{"formula": "low-density a-InGaZnO4 model with ρ = 4.75 g·cm⁻³", "case": "H atom (neighbours Zn at 1.55 Å (which has 2 O); nearest O at 2.78 and 2.85 Å) at interstitial H (charge -1; as H on metal; nearest metals Zn at 1.6 Å, In at 2.5 Å, Zn at 2.7 Å, Zn at 3.0 Å and In at 3.1 Å)", "xc": "HSE06 on r²SCAN geometries", "remark": "such values missed their lab check, which had only other elements; a learned potential made the glass; usually not the lowest form at this charge; includes a lasting rearrangement of the glass", "nuclear quadrupole coupling constant C_Q of ²H [MHz]": 0.074, "electric-field-gradient (EFG) asymmetry η": 0.08}